Calculated properties

quartz-type GeO2
functional: AM05
electron band mass: 0.42 m₀

K2SiS3 (No. 12)
functional: SG4
electron band mass: 0.86 m₀

lead gallium telluride PbGa2Te4 (No. 66)
functional: GLLB-SC
electron band mass: 0.29 m₀

Li2TlGaSe4 (I-42m)
functional: HSE
electron band mass: 0.17 m₀

lead tin sulfide PbSnS2 (No. 38)
functional: v2-sregTM
electron band mass: 0.22 m₀

lithium silver tantalum selenide LiAg2TaSe4 (No. 82), uniaxial [100] strain of -4.5%, laterally clamped
functional: GLLB-SC
remark: doubtful
electron band mass: 0.70 m₀

magnesium mercury selenide Mg4HgSe5 (No. 166)
functional: BLYP
electron band mass: 0.28 m₀

BaVAsO6 (P312)
functional: GGA-PBEsol
electron band mass: 0.95 m₀

InTlCl6 (R-3)
functional: r2SCAN+rVV10
electron band mass: 0.46 m₀

NaNCO (No. 160)
functional: TASK
electron band mass: 0.67 m₀

lead zinc sulfide Pb4ZnS5 (No. 79)
functional: LAK
remark: doubtful: the cell isn't fully relaxed
electron band mass: 0.35 m₀

Be2Mg3Se2Te3 (No. 160), +2% biaxial strain parallel to (0001), zero out-of-plane strain
functional: HSE
electron band mass: 0.24 m₀

barium palladium sulfide BaPdS2 (No. 63), -3% biaxial strain parallel to (001), zero out-of-plane strain
functional: HSE
electron band mass: 0.49 m₀

Nb9AsO25 (No. 85), uniaxial [110] strain of +1.5%
functional: GGA-PBEsol
electron band mass: 0.99 m₀

Ag2SiS3 (Cmc21)
functional: GGA-PBEsol
electron band mass: 0.20 m₀

C4Br6 (No. 12)
functional: r2SCAN+D3(BJ)
remark: doubtful
electron band mass: 1.79 m₀

aluminum silicide Al6Si5 (No. 167), at 20 GPa
functional: HSE
electron band mass: 0.20 m₀

C3I3As3 (No. 167), at 3 GPa
functional: HSE06+D3
electron band mass: 0.52 m₀

Ag3PO4 (I-42m)
functional: r²SCAN
electron band mass: 0.39 m₀

sulvanite Cu3VS4
functional: MVS
electron band mass: 1.84 m₀

yttrium scandium indium nitride YScIn2N4 (No. 160), (0001) in-plane biaxial strain of +1%
functional: r²SCAN
remark: doubtful
electron band mass: 0.24 m₀

CO2 (No. 136)
functional: HSE06+D3
electron band mass: 0.71 m₀

magnesium tin oxide MgSn5O6 (No. 99)
functional: r2SCAN+D3(BJ)
electron band mass: 0.37 m₀

MoAsF6 (No. 148)
functional: mBJ
electron band mass: 0.93 m₀